[r2SCAN+rVV10] TlSbTeSe [Cm]: density = 7.02 g/cm³, atomisation energy per atom = 2.89 eV/atom
[r²SCAN] cubic Sr2AlSbO6 [Fm-3m, No. 225]: density = 5.94 g/cm³, E_hull (compound itself excluded from the hull) = -28 meV atom⁻¹, atomisation energy per atom = 5.46 eV/atom
[r²SCAN] triclinic Na5Mn5P4N [P-1, No. 2]: density = 3.22 g/cm³, E_hull (compound itself excluded from the hull) = 34 meV atom⁻¹, atomisation energy per atom = 3.28 eV/atom
[r²SCAN] orthorhombic ZrReP [Pnma, No. 62]: density = 10.87 g/cm³, E_hull (compound itself excluded from the hull) = 134 meV atom⁻¹, atomisation energy per atom = 6.44 eV/atom, electronic DOS g(E_F) = 0.43 per eV per atom